Computed values

Co2ZrSi2 [I4/mmm] by PET-OMat-S (machine-learned potential) -> G<sub>Hill</sub> 99.00 GPa, E<sub>VRH</sub> 249.7 GPa, Hill-averaged Poisson ratio 0.261, v<sub>L</sub> (polycrystal) 6.865 km s⁻¹, transverse acoustic velocity v<sub>T</sub> in polycrystalline form 3.904 km s⁻¹, elastic-constant Debye temperature T<sub>D</sub> 541.8 K
CrAgO<sub>3</sub>F [C2/m] by PBEsol+DMFT -> largest lasting magnetic moment of any d shell in the paramagnetic regime 0.000 μ_B, maximum equal-time d-shell moment 1.694 μ_B
MgTiIrRh [F-43m] by r2SCAN-L -> mean density of states in a window of roughly ±0.4 eV centred on E<sub>F</sub> 0.261 states/eV per atom
L10 IrV [P4/mmm], niobium-for-iridium substitution (Nb<sub>Ir</sub>), 1 of 16 replaced by HSE06 (remark: doubtful: it includes the strain energy of another functional's geometry) -> energy of substitution 0.20 eV
Pt<sub>2</sub>Fe [I4<sub>1</sub>/amd] by r²SCAN -> net magnetization 1.34 μB per atom
Zn<sub>2</sub>Au<sub>2</sub>LaMg [P-3m1], (11-20) facet, film thickness 6.7 Å by r²SCAN -> surface energy per unit area 1.11 J m-2
L12 TaRh3 [Pm-3m], Y substituting for Ta, 1 in 8 by BEEF-vdW -> mean density of states in a window of roughly ±0.4 eV centred on E<sub>F</sub> 0.666 states/eV per atom
RuIr2Co2, (0001) film, about 10 Å thick (on the ordered crystal's own axes), with Cu for the outermost Ir by PBEsol+DMFT -> largest lasting magnetic moment of any d shell in the paramagnetic regime 0.688 μ_B, maximum equal-time d-shell moment 1.601 μ_B, QP mass enhancement 1.863
AlPtU [P-62m] by HSE06 (remark: doubtful: it includes the strain energy of another functional's geometry) -> ΔH<sub>f</sub> -1.12 eV atom⁻¹
Pt<sub>6</sub>Ge<sub>3</sub>Si [Amm2], (010) facet, film thickness 3.5 Å by HSE06 (remark: doubtful: it includes the strain energy of another functional's geometry) -> surface energy per unit area 0.83 J m-2
BiYLi<sub>2</sub>Te<sub>4</sub> [P2/m], tin-for-bismuth substitution (SnBi), 1 of 4 replaced by WC -> theoretical largest energy gap near the Fermi level 0.879 eV, theoretical E<sub>gap</sub> (HOMO-LUMO) 0.000 eV
SrInClBr2 [P21/m], (010) surface, 7.1 Å film by HSE12+SOC (remark: doubtful: it includes the strain energy of another functional's geometry) -> surface energy per unit area 0.18 J m-2
Sn<sub>7</sub>BeMn<sub>4</sub> [Immm], middle dopant–dopant configuration by HSE06 -> mean density of states in a window of roughly ±0.4 eV centred on E<sub>F</sub> 0.406 states/eV per atom, near-E<sub>F</sub> spin polarization -31.66 %, total spin moment per cell 26.5 μ_B, largest atomic spin magnetic moment 3.689 μ_B
rhombohedral perovskite NbKO<sub>3</sub>, silver-for-niobium substitution (AgNb), 1 of 7 replaced by AK13 -> theoretical largest energy gap near the Fermi level 1.765 eV, theoretical E<sub>gap</sub> (HOMO-LUMO) 0.661 eV
Al<sub>3</sub>Pt<sub>5</sub> [Pbam], iridium-for-platinum substitution (IrPt) (next to 5 Al and 7 Pt), 1 of 20 replaced by mTASK -> mean density of states in a window of roughly ±0.4 eV centred on E<sub>F</sub> 0.229 states/eV per atom
Sr6ZnBi2 [P31m], neutral Sr vacancy (4-fold site), 27-atom cell, from the pure elements by PBEsol -> E<sub>f</sub> 0.71 eV
CuKS [Pnma], (001) facet, film thickness 9.3 Å by r2SCAN+D3(BJ)-ATM -> VBM depth below vacuum 3.63 eV
mitrofanovite Pt<sub>3</sub>Te<sub>4</sub> by v2-sregTM -> mean density of states in a window of roughly ±0.4 eV centred on E<sub>F</sub> 0.335 states/eV per atom
Cd<sub>5</sub>S<sub>3</sub>Se<sub>2</sub> [C2], silver-for-cadmium substitution (AgCd) (site 1 of 3), 1 of 15 replaced by r²SCAN -> energy of substitution 2.24 eV
Ca3Al2Si2 [Immm], (010) surface, 11.1 Å film by optPBE-vdW (remark: doubtful: it includes the strain energy of another functional's geometry) -> surface energy per unit area 1.02 J m-2
Mo<sub>4</sub>W<sub>2</sub>TaTi<sub>2</sub> [C2/m], (100) facet, film thickness 6.4 Å by r²SCAN -> average nearest-neighbor distance ⟨d<sub>NN</sub>⟩ 2.604 Å, slab thickness d between the centres of the outermost atoms 5.316 Å, minimum nearest-neighbour distance 2.495 Å
CoPd<sub>2</sub>Cs<sub>2</sub>S<sub>4</sub> [Fmmm], neutral interstitial oxygen (O<sub>i</sub>), 36-site supercell, all Δμ = 0 relative to the elemental phases by r²SCAN -> E<sub>f</sub> -1.27 eV
KSe [P-62m], calcium-for-potassium substitution (CaK) (site 1 of 2), 1 of 18 replaced by PBEsol (remark: doubtful) -> energy of substitution -1.66 eV
Pd<sub>6</sub>Y<sub>2</sub>B [P4/mmm], neutral palladium vacancy (VPd) (14-fold site), 36-site supercell, all Δμ = 0 relative to the elemental phases by rMS-RPBEl (remark: doubtful: it includes the strain energy of another functional's geometry) -> E<sub>f</sub> 1.13 eV